Simulation summary

PET-OMAD-S+D3(BJ) (machine-learned potential) predicts that trigonal Ga$_4$Se$_3$S (No. 156) (-4.5% (0001) biaxial strain, out-of-plane dimension fixed) has an energy relative to the unstrained cell of 42.17 meV/atom and a mean in-plane stress, positive in tension of -7.498 GPa.
PBEsol+D3 predicts that zinc-blende AlAs (F-43m) (+1.5% biaxial strain in the (001) plane) has an energy relative to the unstrained cell of 3.255 meV/atom and a mean in-plane stress, positive in tension of 1.518 GPa.
MACE-MPA-0 (machine-learned potential) predicts that orthorhombic NiPtFeMn (No. 47) (+2% equibiaxial strain in (100)) (remark: not the ground state) has an energy relative to the unstrained cell of 7.914 meV/atom and a mean in-plane stress, positive in tension of 4.573 GPa.
PET-OMat-S+D3(BJ) (machine-learned potential) gives rhombohedral Fe$_2$BiLaO$_6$ (No. 146) (-4.5% (11-20) biaxial strain, out-of-plane dimension fixed) an energy relative to the unstrained cell of 38.17 meV/atom and a mean in-plane stress, positive in tension of -6.227 GPa.
SevenNet-0 (machine-learned potential) gives orthorhombic Nb$_2$HfPb$_3$O$_9$ (No. 65) ([010] axis strained uniaxially by +1%) an energy relative to the unstrained cell of 0.538 meV/atom and a uniaxial stress, positive in tension of 1.219 GPa.
EAM (force field) predicts that trigonal Al$_3$Ag$_2$Co (No. 156) ([1-100] axis strained uniaxially by -2%) (remark: doubtful: it relaxed to a cell whose proportions differ from the given one's by over 8%) has an energy relative to the unstrained cell of 2.398 meV/atom and a uniaxial stress, positive in tension of -2.425 GPa.
PBE+D3(BJ) gives trigonal ZrHf$_2$Se$_6$ (No. 164) (+2.4% equibiaxial strain in (0001)) an energy relative to the unstrained cell of 11.12 meV/atom and a mean in-plane stress, positive in tension of 3.012 GPa.
SevenNet-0 (machine-learned potential) gives trigonal BeMgO$_2$ (No. 156) ([1-100] axis strained uniaxially by +1%) an energy relative to the unstrained cell of 0.353 meV/atom and a uniaxial stress, positive in tension of 1.138 GPa.
MACE-MPA-0 (machine-learned potential) gives TiTa2NbCo8 (R3m) (+0.8% uniaxial strain along [0001]) an energy relative to the unstrained cell of 0.547 meV/atom and a uniaxial stress, positive in tension of 1.726 GPa.
PBE+D3 gives tetragonal NaRbHI (No. 99) ([001] axis strained uniaxially by +1%) an energy relative to the unstrained cell of 0.247 meV/atom and a uniaxial stress, positive in tension of 0.226 GPa.
PBE predicts that Rb2FCl (Pma2) (-1.5% uniaxial strain along [100], other dimensions held) has an energy relative to the unstrained cell of 1.157 meV/atom and a uniaxial stress, positive in tension of -0.576 GPa.
PET-OMat-S (machine-learned potential) gives tetragonal Cu$_2$OSe (No. 115) (-1.6% equibiaxial strain in (001)) an energy relative to the unstrained cell of 2.000 meV/atom and a mean in-plane stress, positive in tension of -1.290 GPa.
LDA gives tetragonal Pb$_3$S$_2$Te (No. 139) ([001] axis strained uniaxially by -1.5%) an energy relative to the unstrained cell of 3.061 meV/atom and a uniaxial stress, positive in tension of -2.412 GPa.
PBE+D3(BJ) predicts that hexagonal W$_2$SSe$_3$ (No. 187) ([11-20] axis strained uniaxially by -2%) has an energy relative to the unstrained cell of 5.119 meV/atom and a uniaxial stress, positive in tension of -4.376 GPa.
PBE+D3(BJ) gives orthorhombic GaCuSTe (No. 24) (-1.6% equibiaxial strain in (010)) an energy relative to the unstrained cell of 2.069 meV/atom and a mean in-plane stress, positive in tension of -1.227 GPa.
PET-OMat-S (machine-learned potential) predicts that monoclinic Co$_2$Fe$_3$ (No. 12) (+2% (010) biaxial strain, out-of-plane dimension fixed) has an energy relative to the unstrained cell of 10.89 meV/atom and a mean in-plane stress, positive in tension of 7.340 GPa.